Calculated properties

Within r²SCAN+rVV10, GaSe₂Sn in I4/mcm, No. 140 is found to have an absorptive part ε_2 of the interband dielectric function averaged from 800 to 2500 nm of 6.9. GeIr₂Zn in P4/mmm, No. 123 was studied in r2SCAN, where its absorptive part ε_2 of the interband dielectric function averaged from 800 to 2500 nm equals 23. Ir₆MoRh in P-6m2, No. 187 was studied in r2SCAN, where its absorptive part ε_2 of the interband dielectric function averaged from 800 to 2500 nm equals 69. FePd₆Sc in P4/mmm, No. 123 was studied in r2SCAN, where its absorptive part ε_2 of the interband dielectric function averaged from 800 to 2500 nm equals 38. Pd₂Pt₂Ru in R-3m, No. 166 was studied in r2SCAN, where its absorptive part ε_2 of the interband dielectric function averaged from 800 to 2500 nm equals 93. La4GeAs2S in P2/m was studied in r²SCAN+rVV10, where its absorptive part ε_2 of the interband dielectric function averaged from 800 to 2500 nm equals 14. La₂Rh₃Si₅ in Ibam, No. 72 was studied in r2SCAN, where its absorptive part ε_2 of the interband dielectric function averaged from 800 to 2500 nm equals 33. Within r2SCAN, Fe₂Ge₂Nd in I4/mmm, No. 139 is found to have an absorptive part ε_2 of the interband dielectric function averaged from 800 to 2500 nm of 26. La2Ir3PtGa4 in P-4m2 was studied in r2SCAN, where its absorptive part ε_2 of the interband dielectric function averaged from 800 to 2500 nm equals 36. Within r2SCAN, CoNi₆Pd in P4/mmm, No. 123 is found to have an absorptive part ε_2 of the interband dielectric function averaged from 800 to 2500 nm of 40. Within r2SCAN, Ga₂Ti in Cmmm, No. 65 is found to have an absorptive part ε_2 of the interband dielectric function averaged from 800 to 2500 nm of 33. Within r2SCAN, GeLa₄Ni₃ in Pmm2, No. 25 is found to have an absorptive part ε_2 of the interband dielectric function averaged from 800 to 2500 nm of 35. Pd2Pt5P2 in P-1 was studied in r2SCAN, where its absorptive part ε_2 of the interband dielectric function averaged from 800 to 2500 nm equals 42. Within r2SCAN, Mg₂RuSi₂ in C2/m, No. 12 is found to have an absorptive part ε_2 of the interband dielectric function averaged from 800 to 2500 nm of 31. Ge₃Ir₂La₃ in Cmcm, No. 63 was studied in r2SCAN, where its absorptive part ε_2 of the interband dielectric function averaged from 800 to 2500 nm equals 31. Within r2SCAN, NbRu₅Si₂Y₂ in P4/mbm, No. 127 is found to have an absorptive part ε_2 of the interband dielectric function averaged from 800 to 2500 nm of 19. Within r2SCAN, PrRuSi₂ in P2₁/m, No. 11 is found to have an absorptive part ε_2 of the interband dielectric function averaged from 800 to 2500 nm of 22. Within r2SCAN, AsPtS₂Y₄ in P2/m, No. 10 is found to have an absorptive part ε_2 of the interband dielectric function averaged from 800 to 2500 nm of 18. Within r2SCAN, IrMoTa₂ in P4/mmm, No. 123 is found to have an absorptive part ε_2 of the interband dielectric function averaged from 800 to 2500 nm of 28. Sb₅Y₄Zr in I4/mmm, No. 139 was studied in r²SCAN+rVV10, where its absorptive part ε_2 of the interband dielectric function averaged from 800 to 2500 nm equals 12. AlAu₇Zn₂ in P3m1, No. 156 was studied in r2SCAN, where its absorptive part ε_2 of the interband dielectric function averaged from 800 to 2500 nm equals 43. Within r2SCAN, Cu5Au in Amm2 is found to have an absorptive part ε_2 of the interband dielectric function averaged from 800 to 2500 nm of 14. Within r2SCAN, Mn₂Ta₃ in P4/mmm, No. 123 is found to have an absorptive part ε_2 of the interband dielectric function averaged from 800 to 2500 nm of 27. Sc4GaTe2Se in P2/m was studied in r2SCAN, where its absorptive part ε_2 of the interband dielectric function averaged from 800 to 2500 nm equals 16. Within r2SCAN, CaNiSi₂Zn in I-4m2, No. 119 is found to have an absorptive part ε_2 of the interband dielectric function averaged from 800 to 2500 nm of 21. Pd6Cu5Au in Cmmm was studied in r2SCAN, where its absorptive part ε_2 of the interband dielectric function averaged from 800 to 2500 nm equals 26. Within r2SCAN, CScSnTi in P6₃mc, No. 186 is found to have an absorptive part ε_2 of the interband dielectric function averaged from 800 to 2500 nm of 33. Within r2SCAN, Fe₂IrPt in P4/mmm, No. 123 is found to have an absorptive part ε_2 of the interband dielectric function averaged from 800 to 2500 nm of 36. Within r²SCAN+rVV10, BaBi₃ in C2/m, No. 12 is found to have an absorptive part ε_2 of the interband dielectric function averaged from 800 to 2500 nm of 15. Ba₂GaIn₄Sn₃ in P-4m2, No. 115 was studied in r2SCAN, where its absorptive part ε_2 of the interband dielectric function averaged from 800 to 2500 nm equals 26. Within r2SCAN, Sc2HfRh5B2 in P4/mbm is found to have an absorptive part ε_2 of the interband dielectric function averaged from 800 to 2500 nm of 35. CoFeZr in Imma, No. 74 was studied in r2SCAN, where its absorptive part ε_2 of the interband dielectric function averaged from 800 to 2500 nm equals 41.